Relaxed structures from a DFT study of N on O's site near the interface of SiO2 on Si(001)

They can include metastable forms and reference structures, such as a clean host or a free molecule. Learned potentials proposed many of the starting structures, and made any amorphous part.

A periodic cell (H6NO85Si166, charge +1), relaxed in r2SCAN:
258
Lattice="12.1738 0 0 0 12.1738 0 -0.3008 0.1299 29.8115" pbc="T T T"
O 6.001 6.023 0.131
Si 9.47 10.809 0.088
O 3.854 1.388 0.204
Si 11.559 7.955 0.362
Si 2.444 9.012 0.376
Si 2.284 1.001 0.526
Si 4.495 5.514 0.627
Si 5.357 1.877 0.669
Si 7.528 6.461 0.677
O 10.68 9.44 0.748
Si 7.184 10.364 0.654
Si 11.911 4.08 0.761
Si 9.668 3.061 0.868
O 10.161 11.611 1.537
Si 2.363 11.044 1.678
Si 3.495 7.341 1.775
Si 1.15 2.55 1.934
Si 11.949 6.182 1.938
Si 6.188 12.17 1.871
Si 7.249 8.441 1.989
Si 4.858 3.694 2.06
Si 8.459 4.769 2.052
Si 9.793 1.101 2.221
Si 10.751 10.136 2.337
Si 4.231 11.55 3.143
Si 1.721 6.697 3.212
Si 5.31 7.964 3.244
Si 2.959 3.147 3.326
Si 0.669 10.484 3.29
Si 7.836 0.637 3.416
Si 11.645 1.795 3.433
Si 6.647 4.255 3.431
Si 10.209 5.579 3.388
Si 8.972 9.122 3.48
Si 3.583 1.218 4.565
Si 1.153 8.544 4.598
Si 4.769 9.784 4.632
Si 10.893 3.695 4.67
Si 2.349 4.948 4.682
Si 5.988 6.156 4.656
Si 7.235 2.449 4.775
Si 9.657 7.338 4.815
Si 8.395 10.986 4.79
Si -0.006 12.174 4.803
Si 5.361 1.821 6.029
Si 0.539 4.305 6.037
Si 4.184 5.532 6.037
Si 2.96 9.159 6.007
Si 1.841 0.631 6.07
Si 9.084 3.075 6.066
Si 7.785 6.74 6.085
Si 11.535 7.97 6.057
Si 6.553 10.369 6.087
Si 10.277 11.572 6.089
Si 9.684 1.251 7.422
Si 1.167 2.476 7.392
Si 4.781 3.676 7.375
Si 8.436 4.899 7.417
Si -0.058 6.123 7.407
Si 3.582 7.348 7.403
Si 10.891 9.759 7.449
Si 2.378 10.965 7.416
Si 5.971 12.205 7.43
Si 7.202 8.554 7.451
Si 7.832 0.645 8.754
Si 11.514 1.866 8.762
Si 2.978 3.085 8.763
Si 6.603 4.273 8.762
Si 10.277 5.518 8.758
Si 1.765 6.722 8.767
Si 5.392 7.933 8.806
Si 9.049 9.147 8.797
Si 0.544 10.395 8.784
Si 4.172 11.577 8.8
Si -0.066 0.058 10.137
Si 3.562 1.253 10.127
Si 7.235 2.465 10.13
Si 10.908 3.696 10.125
Si 2.389 4.901 10.136
Si 1.133 8.544 10.114
Si 8.443 11.003 10.122
Si 5.997 6.085 10.156
Si 9.647 7.301 10.15
Si 4.791 9.763 10.152
Si 1.748 0.663 11.511
Si 5.399 1.847 11.471
Si 9.069 3.104 11.481
Si 0.578 4.278 11.491
Si 4.182 5.493 11.548
Si 7.827 6.675 11.527
Si 11.486 7.924 11.476
Si 2.953 9.132 11.472
Si 6.62 10.398 11.487
Si 10.267 11.629 11.476
Si 9.685 1.3 12.842
Si -0.024 6.102 12.829
Si 7.198 8.547 12.807
Si 10.838 9.766 12.785
Si 2.336 10.959 12.793
Si 1.19 2.485 12.915
Si 4.816 3.636 12.876
Si 8.458 4.862 12.938
Si 3.541 7.344 12.883
Si 6.004 12.225 12.853
Si 8.998 9.197 14.14
Si 0.502 10.321 14.112
Si 7.837 0.748 14.186
Si 11.501 1.905 14.234
Si 10.368 5.51 14.207
Si 5.386 7.976 14.189
Si 4.147 11.549 14.153
Si 3.055 3.009 14.309
Si 6.592 4.22 14.3
Si 1.743 6.691 14.275
Si -0.097 12.153 15.438
Si 5.989 6.156 15.507
Si 9.726 7.4 15.454
Si 8.375 11.063 15.459
Si 3.597 1.099 15.648
Si 2.511 4.885 15.626
Si 1.053 8.541 15.58
Si 4.782 9.78 15.573
Si 10.941 3.715 15.661
Si 7.164 2.393 15.777
Si 7.952 6.587 16.674
Si 10.286 11.437 16.747
Si 1.779 0.104 16.826
Si 2.833 9.351 16.838
Si 6.447 10.925 16.803
Si 8.912 3.555 16.912
Si 11.253 8.456 16.912
Si 5.546 1.047 17.018
Si 0.697 4.322 16.968
Si 4.313 5.572 17.026
O 8.322 5.068 17.163
O 10.743 9.955 17.276
O 2.327 10.821 17.338
O 0.421 5.782 17.634
H 4.801 4.345 17.728
H 10.041 0.15 17.915
O 7.845 7.627 17.923
O 1.263 0.764 18.221
O 1.052 3.35 18.233
O 3.059 8.422 18.179
O 6.89 10.158 18.198
O 9.28 3.095 18.438
O 11.34 7.836 18.418
Si 4.133 7.292 18.665
Si 7.02 8.669 18.835
Si 11.743 6.351 18.885
O 5.526 8.075 18.971
Si 1.589 2.083 19.082
O 10.426 5.449 19.067
Si 4.618 1.333 19.221
O 3.202 2.169 19.272
Si 9.691 4.127 19.632
O 4.341 11.996 19.803
O 3.705 6.658 20.104
O 5.646 2.107 20.205
O 0.491 6.399 20.193
O 7.825 8.793 20.226
O 8.385 4.614 20.418
O 0.789 1.953 20.483
O 10.748 3.368 20.55
H 2.127 11.01 20.567
O 6.037 5.677 20.795
Si 3.467 11.365 21.038
O 8.026 1.449 21.107
O 10.604 0.825 21.201
Si 11.542 2.157 21.231
O 8.714 11.114 21.163
Si 4.663 6.32 21.376
H 2.084 8.543 21.363
Si 6.573 2.007 21.528
Si 7.254 4.904 21.512
Si 8.097 9.672 21.557
O 4.153 10.029 21.644
Si 9.114 0.404 21.698
Si 0.552 6.923 21.715
O 11.313 7.653 22.023
O 1.813 7.888 22.011
O 6.737 3.497 22.135
O 3.365 0.301 22.211
O 5.056 7.655 22.191
O 3.953 5.21 22.31
O 6.679 9.809 22.311
O 5.878 1.045 22.642
O 9.152 8.985 22.552
Si 5.2 9.215 22.568
O 0.712 5.633 22.671
O 7.786 5.834 22.73
O 11.799 2.615 22.762
O 3.895 2.648 23.136
Si 4.351 1.106 23.202
O 9.958 4.507 23.184
Si 10.379 8.196 23.214
O 9.005 0.481 23.315
Si 3.843 4.191 23.556
Si 8.954 5.604 23.822
Si 10.984 3.464 23.874
O 9.766 6.971 24.091
Si 1.05 5.249 24.195
O 11.277 9.107 24.219
O 4.925 9.399 24.166
O 2.418 4.419 24.275
O 11.313 0.216 24.435
Si 9.85 0.882 24.628
O 4.256 0.443 24.684
O 5.01 4.481 24.65
O 10.077 2.478 24.772
O -0.131 4.295 24.776
O 1.704 11.975 24.957
O 1.172 6.604 25.053
O 4.812 7.026 25.137
O 8.353 5.051 25.21
Si 5.419 8.495 25.421
O 7.046 8.511 25.539
Si 0.22 12.125 25.589
Si 3.09 12.276 25.749
Si 4.93 5.58 25.832
Si 11.182 9.334 25.827
O 9.157 0.368 25.965
O 9.598 9.3 26.128
O -0.242 10.712 26.274
Si 1.144 7.354 26.474
O 2.277 8.51 26.485
O 0.309 1.284 26.56
O 11.892 8.108 26.639
Si 8.059 9.221 26.594
O 2.906 1.401 26.717
Si 7.723 4.959 26.678
O 3.653 5.232 26.743
O 6.262 5.642 26.737
O 3.315 11.014 26.732
O 4.824 8.973 26.86
O 7.537 10.714 26.874
O 7.458 3.428 27.108
Si 3.33 9.482 27.227
Si 8.48 11.979 27.318
Si 1.545 1.925 27.426
O 1.718 3.549 27.602
O 1.405 6.223 27.634
O 8.709 5.749 27.709
Si 2.473 4.99 27.8
O 7.415 0.918 27.856
O 8.036 8.349 27.969
Si 7.359 2.43 28.365
N 9.595 11.573 28.5
Si 8.678 7.05 28.685
O 3.005 9.4 28.824
O 1.283 1.236 28.88
H -0.187 4.355 29.144
O 10.241 7.434 29.09
O 5.977 2.559 29.236
H 6.169 10.299 29.18
O 8.645 2.831 29.268
O 3.183 5.101 29.263
O 0.575 8.656 29.788

A periodic cell (H6NO85Si166, charge +1), relaxed in r2SCAN:
258
Lattice="12.1738 0 0 0 12.1738 0 -0.3008 0.1299 29.8115" pbc="T T T"
O 6.012 6.112 0.062
O 3.788 1.433 0.211
Si 11.741 7.647 0.27
Si 2.483 8.942 0.333
Si 7.115 10.581 0.29
Si 2.245 0.963 0.559
Si 5.273 1.983 0.646
Si 4.522 5.578 0.584
Si 7.519 6.634 0.605
Si 9.78 11.486 0.637
O 10.526 0.721 0.706
Si 11.92 4.032 0.688
Si 9.543 3.399 0.786
O 10.921 8.939 0.807
Si 2.334 10.997 1.636
Si 6.187 0.085 1.726
Si 3.545 7.371 1.77
Si 7.284 8.667 1.773
Si 1.145 2.546 1.923
Si 12.081 6.039 1.909
Si 4.855 3.785 2.044
Si 8.425 5.02 2.014
Si 9.904 1.558 2.104
Si 10.707 9.915 2.103
Si 5.387 8.079 3.131
Si 4.244 11.581 3.056
Si 7.956 0.663 3.197
Si 1.776 6.711 3.204
Si 0.564 10.515 3.189
Si 2.958 3.21 3.288
Si 10.268 5.627 3.341
Si 6.675 4.318 3.379
Si 8.956 9.145 3.389
Si 11.687 1.912 3.491
Si 3.604 1.258 4.49
Si 1.141 8.599 4.522
Si 7.31 2.462 4.645
Si 6.039 6.242 4.581
Si 4.802 9.844 4.567
Si -0.006 0.025 4.738
Si 10.926 3.786 4.696
Si 2.385 4.989 4.684
Si 9.665 7.381 4.748
Si 8.442 11.044 4.665
Si 5.419 1.853 5.927
Si 2.971 9.206 5.928
Si 1.854 0.663 5.998
Si 9.1 3.107 6.026
Si 0.572 4.377 6.047
Si 4.239 5.597 5.984
Si 7.818 6.774 6.043
Si 11.542 8.02 6.003
Si 6.603 10.432 5.999
Si 10.288 11.611 6.032
Si 1.193 2.505 7.347
Si 4.838 3.714 7.299
Si 3.602 7.404 7.35
Si 6.005 0.074 7.366
Si 9.702 1.283 7.381
Si 8.448 4.929 7.381
Si -0.042 6.192 7.388
Si 7.235 8.61 7.386
Si 10.905 9.803 7.404
Si 2.4 11.006 7.359
Si 7.852 0.68 8.718
Si 11.538 1.895 8.723
Si 3.021 3.118 8.699
Si 6.626 4.304 8.732
Si 10.295 5.55 8.726
Si 1.793 6.774 8.736
Si 0.567 10.431 8.739
Si 4.201 11.615 8.743
Si 5.419 7.985 8.751
Si 9.07 9.184 8.76
Si -0.045 0.088 10.104
Si 3.592 1.287 10.083
Si 7.256 2.495 10.103
Si 10.931 3.725 10.092
Si 2.417 4.931 10.088
Si 6.015 6.127 10.115
Si 9.664 7.334 10.12
Si 1.158 8.588 10.089
Si 4.813 9.803 10.114
Si 8.46 11.036 10.092
Si 5.421 1.876 11.448
Si 11.508 7.952 11.45
Si 1.775 0.691 11.476
Si 9.094 3.128 11.456
Si 0.607 4.303 11.457
Si 4.203 5.524 11.515
Si 7.846 6.703 11.5
Si 2.979 9.165 11.452
Si 6.638 10.431 11.462
Si 10.288 11.655 11.45
Si 6.021 0.081 12.839
Si 9.702 1.322 12.825
Si 0 6.124 12.806
Si 7.214 8.574 12.781
Si 10.857 9.792 12.767
Si 2.355 10.989 12.775
Si 1.212 2.508 12.891
Si 4.833 3.666 12.857
Si 8.481 4.883 12.916
Si 3.559 7.365 12.867
Si 9.013 9.219 14.12
Si 0.523 10.338 14.104
Si 4.161 11.581 14.143
Si 7.856 0.772 14.183
Si 11.523 1.916 14.216
Si 10.394 5.522 14.193
Si 5.41 7.995 14.174
Si 3.071 3.035 14.297
Si 6.616 4.24 14.285
Si 1.759 6.703 14.271
Si 9.736 7.415 15.432
Si -0.083 12.165 15.436
Si 6.018 6.174 15.499
Si 8.389 11.079 15.454
Si 3.602 1.125 15.649
Si 2.517 4.893 15.641
Si 1.066 8.552 15.58
Si 4.796 9.802 15.551
Si 10.969 3.72 15.653
Si 7.179 2.417 15.782
Si 7.978 6.601 16.681
Si 10.304 11.431 16.746
Si 1.784 0.125 16.84
Si 2.854 9.371 16.824
Si 6.453 10.944 16.795
Si 8.945 3.571 16.914
Si 11.256 8.443 16.911
Si 5.543 1.069 17.031
Si 0.715 4.292 17.008
Si 4.339 5.592 17.015
O 8.378 5.092 17.184
O 10.764 9.95 17.279
O 2.349 10.841 17.33
H 4.828 4.37 17.726
O 0.405 5.747 17.667
H 10.06 0.139 17.918
O 7.862 7.644 17.931
O 3.099 8.448 18.167
O 6.889 10.169 18.189
O 1.265 0.753 18.253
O 1.058 3.332 18.296
O 9.332 3.081 18.43
O 11.296 7.79 18.409
Si 4.159 7.308 18.658
Si 7.038 8.691 18.842
Si 11.739 6.329 18.918
O 5.551 8.079 19.009
Si 1.561 2.052 19.157
O 10.462 5.396 19.2
Si 4.612 1.309 19.26
O 3.18 2.125 19.383
Si 9.689 4.061 19.681
O 4.349 11.959 19.817
O 3.694 6.656 20.08
O 5.689 2.039 20.234
O 0.521 6.432 20.203
O 7.858 8.852 20.224
O 8.332 4.526 20.399
O 0.715 1.896 20.543
H 2.105 10.986 20.523
O 10.659 3.251 20.656
O 6.012 5.658 20.795
Si 3.44 11.322 21.021
O 8.04 1.444 21.347
Si 11.5 2.092 21.373
Si 4.623 6.282 21.361
O 8.687 11.107 21.41
O 10.571 0.758 21.506
Si 7.229 4.877 21.503
H 2.159 8.453 21.465
Si 6.55 1.994 21.608
Si 8.069 9.635 21.624
O 4.095 9.968 21.63
Si 0.537 6.912 21.739
Si 9.067 0.377 22.001
O 11.32 7.703 21.999
O 1.832 7.809 22.097
O 3.326 0.239 22.211
O 6.668 3.506 22.172
O 5.001 7.601 22.208
O 3.893 5.161 22.268
O 6.622 9.741 22.318
O 9.084 8.877 22.613
Si 5.141 9.163 22.562
O 5.819 1.037 22.698
O 0.576 5.61 22.696
O 7.826 5.825 22.677
O 11.783 2.571 22.9
O 3.799 2.609 23.11
Si 4.278 1.077 23.204
Si 10.378 8.155 23.22
O 9.866 4.346 23.289
Si 3.762 4.155 23.525
O 8.873 0.436 23.639
Si 8.938 5.557 23.817
Si 10.931 3.375 24.023
O 9.839 6.875 24.073
O 2.333 4.388 24.231
Si 0.967 5.224 24.21
O 11.261 9.084 24.228
O 4.878 9.368 24.16
O 4.928 4.436 24.626
O 11.172 12.278 24.634
O 4.192 0.425 24.689
O -0.195 4.286 24.861
Si 9.754 0.812 24.953
O 10.067 2.404 25.002
O 1.642 11.954 24.974
O 1.137 6.583 25.054
O 4.801 6.982 25.086
O 8.242 5.103 25.192
Si 5.399 8.447 25.389
O 7.034 8.473 25.5
Si 0.193 12.071 25.679
Si 4.862 5.543 25.802
Si 11.171 9.311 25.834
Si 3.043 12.234 25.757
O 9.574 9.42 26.094
O 9.196 0.313 26.432
O -0.21 10.639 26.375
Si 1.091 7.305 26.49
O 2.234 8.453 26.532
O 0.281 1.246 26.617
O 11.828 8.054 26.629
Si 8.048 9.181 26.55
Si 7.643 4.953 26.662
O 3.563 5.23 26.689
O 6.167 5.598 26.747
O 3.293 10.946 26.69
O 2.874 1.335 26.756
O 4.812 8.909 26.831
O 7.41 10.647 26.858
O 7.411 3.403 27.044
Si 3.325 9.425 27.217
Si 1.53 1.884 27.478
Si 8.101 11.936 27.532
O 1.727 3.501 27.643
O 1.324 6.156 27.631
O 8.642 5.674 27.712
O 7.105 0.979 27.839
Si 2.44 4.97 27.804
O 8.153 8.295 27.894
Si 7.194 2.511 28.36
Si 8.765 6.996 28.655
O 3.093 9.388 28.822
O 1.232 1.184 28.912
O 10.369 7.169 28.989
H 5.89 10.379 28.997
H -0.13 4.356 29.093
O 5.8 2.726 29.167
O 3.198 5.146 29.233
N 8.368 11.319 29.233
O 8.464 2.829 29.316
O 0.734 8.409 29.632

A periodic cell (H6NO85Si166, net moment 1 μB), relaxed in r2SCAN:
258
Lattice="12.1738 0 0 0 12.1738 0 -0.3008 0.1299 29.8115" pbc="T T T"
O 6.02 6.106 0.095
O 3.82 1.385 0.222
Si 11.752 7.546 0.307
Si 2.468 8.933 0.357
Si 9.562 11.244 0.351
Si 2.267 0.928 0.545
Si 4.531 5.564 0.603
Si 7.53 6.638 0.639
Si 5.32 1.899 0.663
Si 11.924 3.945 0.744
Si 7.174 10.565 0.683
O 9.926 0.552 0.907
Si 9.563 3.386 0.907
O 10.839 8.64 1.045
Si 2.309 10.979 1.664
Si 3.529 7.345 1.795
Si 6.136 0.089 1.931
Si 1.129 2.459 1.95
Si 12.11 5.944 1.936
Si 7.234 8.591 1.939
Si 4.863 3.741 2.03
Si 10.642 9.92 2.026
Si 8.425 5.033 2.069
Si 9.673 1.5 2.227
Si 4.169 11.568 3.142
Si 1.764 6.684 3.232
Si 5.324 8.027 3.224
Si 0.493 10.491 3.17
Si 2.948 3.174 3.291
Si 7.82 0.732 3.437
Si 6.648 4.318 3.41
Si 10.272 5.638 3.375
Si 11.595 1.848 3.466
Si 8.949 9.19 3.45
Si 1.105 8.591 4.523
Si 3.554 1.253 4.552
Si 5.989 6.208 4.641
Si 4.754 9.824 4.625
Si 10.888 3.754 4.694
Si 2.368 4.954 4.699
Si 12.122 12.172 4.745
Si 7.212 2.522 4.791
Si 9.661 7.402 4.775
Si 8.387 11.044 4.757
Si 1.789 0.652 6.027
Si 5.335 1.867 6.021
Si 0.536 4.349 6.049
Si 4.194 5.565 6.036
Si 11.527 8.015 6.034
Si 2.917 9.19 5.961
Si 9.074 3.122 6.076
Si 7.799 6.772 6.059
Si 6.551 10.415 6.063
Si 10.259 11.604 6.074
Si 5.961 0.069 7.413
Si 9.671 1.281 7.412
Si 1.148 2.497 7.376
Si 4.773 3.711 7.381
Si 8.428 4.941 7.419
Si -0.065 6.174 7.399
Si 3.56 7.39 7.376
Si 7.2 8.59 7.42
Si 10.88 9.796 7.434
Si 2.359 11 7.383
Si 7.821 0.676 8.744
Si 11.499 1.896 8.755
Si 2.96 3.111 8.751
Si 6.597 4.304 8.762
Si 10.273 5.556 8.753
Si 1.755 6.76 8.76
Si 5.382 7.968 8.775
Si 9.04 9.176 8.782
Si 0.533 10.428 8.77
Si 4.155 11.607 8.774
Si -0.074 0.087 10.129
Si 3.552 1.279 10.114
Si 7.229 2.492 10.125
Si 10.899 3.728 10.117
Si 2.374 4.93 10.124
Si 5.983 6.121 10.141
Si 9.638 7.335 10.144
Si 1.125 8.581 10.106
Si 4.781 9.794 10.131
Si 8.433 11.031 10.109
Si 1.74 0.688 11.503
Si 5.39 1.871 11.461
Si 9.063 3.129 11.476
Si 0.569 4.305 11.486
Si 4.171 5.519 11.536
Si 7.816 6.703 11.518
Si 11.479 7.953 11.47
Si 2.948 9.161 11.463
Si 6.609 10.424 11.474
Si 10.257 11.654 11.467
Si 5.996 0.075 12.846
Si 9.677 1.323 12.836
Si -0.032 6.128 12.824
Si 7.189 8.574 12.798
Si 10.831 9.793 12.78
Si 2.33 10.984 12.788
Si 1.183 2.508 12.91
Si 4.807 3.66 12.866
Si 8.45 4.887 12.931
Si 3.532 7.368 12.875
Si 8.99 9.219 14.133
Si 0.497 10.341 14.111
Si 7.83 0.768 14.183
Si 11.495 1.921 14.23
Si 10.362 5.529 14.205
Si 5.379 7.997 14.182
Si 4.14 11.572 14.15
Si 3.049 3.031 14.303
Si 6.585 4.24 14.293
Si 1.735 6.712 14.273
Si 9.719 7.42 15.448
Si -0.103 12.17 15.44
Si 5.984 6.176 15.501
Si 8.369 11.082 15.458
Si 3.59 1.121 15.648
Si 2.503 4.903 15.624
Si 1.046 8.56 15.582
Si 4.774 9.799 15.567
Si 10.936 3.728 15.659
Si 7.156 2.413 15.776
Si 7.947 6.604 16.671
Si 10.281 11.448 16.748
Si 1.773 0.123 16.828
Si 2.829 9.369 16.838
Si 6.44 10.941 16.801
Si 8.907 3.573 16.911
Si 11.244 8.466 16.915
Si 5.536 1.062 17.021
Si 0.696 4.324 16.972
Si 4.309 5.593 17.02
O 8.323 5.089 17.166
O 10.737 9.967 17.283
O 2.324 10.84 17.34
O 0.401 5.784 17.629
H 4.796 4.367 17.726
H 10.036 0.159 17.918
O 7.838 7.644 17.92
O 1.259 0.778 18.227
O 1.063 3.363 18.246
O 3.062 8.442 18.182
O 6.88 10.173 18.198
O 9.271 3.105 18.437
O 11.325 7.835 18.419
Si 4.133 7.307 18.665
Si 7.018 8.686 18.837
Si 11.735 6.351 18.887
O 5.525 8.087 18.983
Si 1.585 2.09 19.099
O 10.424 5.446 19.095
Si 4.616 1.324 19.233
O 3.2 2.163 19.303
Si 9.683 4.12 19.645
O 4.338 11.986 19.811
O 3.702 6.659 20.097
O 5.665 2.081 20.209
O 0.504 6.396 20.181
O 7.832 8.812 20.221
O 8.375 4.602 20.43
O 0.776 1.953 20.495
O 10.729 3.343 20.561
H 2.131 10.986 20.567
O 6.029 5.663 20.798
Si 3.469 11.342 21.044
O 8.041 1.444 21.167
O 8.716 11.109 21.217
O 10.605 0.811 21.265
Si 11.534 2.15 21.262
Si 4.651 6.304 21.372
H 2.074 8.524 21.368
Si 6.574 1.995 21.548
Si 7.245 4.894 21.525
Si 8.098 9.66 21.575
O 4.155 10.004 21.645
Si 0.539 6.906 21.71
Si 9.116 0.393 21.771
O 11.287 7.619 21.991
O 1.794 7.877 22.019
O 6.72 3.49 22.145
O 3.364 0.265 22.225
O 5.047 7.632 22.194
O 3.928 5.189 22.29
O 6.673 9.784 22.317
O 9.145 8.951 22.561
Si 5.196 9.19 22.578
O 5.873 1.027 22.65
O 0.688 5.617 22.667
O 7.777 5.824 22.741
O 11.795 2.621 22.786
O 3.879 2.623 23.104
Si 4.346 1.087 23.208
O 9.921 4.464 23.21
Si 10.383 8.165 23.208
O 8.997 0.455 23.39
Si 3.817 4.164 23.535
Si 8.936 5.582 23.845
Si 10.967 3.446 23.909
O 9.777 6.939 24.09
O 2.386 4.376 24.242
Si 1.035 5.236 24.193
O 11.326 9.07 24.174
O 4.928 9.366 24.174
O 11.333 0.209 24.439
O 4.984 4.445 24.626
O 4.27 0.441 24.695
Si 9.866 0.849 24.698
O 10.084 2.45 24.82
O -0.153 4.304 24.793
O 1.196 6.592 25.039
O 1.732 11.968 24.95
O 4.849 6.984 25.124
O 8.324 5.036 25.227
Si 5.445 8.456 25.421
O 7.068 8.471 25.523
Si 0.249 12.111 25.585
Si 4.916 5.535 25.82
Si 11.204 9.322 25.783
Si 3.111 12.249 25.763
O 9.608 9.341 25.998
O 9.25 0.314 26.069
O -0.207 10.688 26.249
Si 1.142 7.329 26.472
O 2.289 8.471 26.512
O 0.334 1.263 26.561
O 11.89 8.089 26.598
Si 8.105 9.19 26.56
O 2.925 1.356 26.749
Si 7.695 4.872 26.697
O 3.609 5.216 26.695
O 3.34 10.966 26.712
O 6.224 5.538 26.752
O 7.523 10.674 26.826
O 4.845 8.923 26.858
O 7.457 3.32 27.075
Si 3.358 9.441 27.237
Si 8.504 11.871 27.379
Si 1.562 1.891 27.456
O 1.747 3.513 27.629
O 1.369 6.176 27.613
Si 2.47 4.975 27.799
O 8.658 5.624 27.757
O 8.203 8.258 27.877
O 7.537 0.869 27.978
Si 7.364 2.403 28.405
N 9.477 11.187 28.554
Si 8.792 6.975 28.663
O 3.07 9.38 28.834
O 1.269 1.191 28.892
O 10.406 7.114 28.981
H -0.156 4.289 29.141
O 5.923 2.494 29.183
O 3.214 5.151 29.235
H 6.213 10.511 29.176
O 8.541 2.967 29.355
O 0.698 8.424 29.687
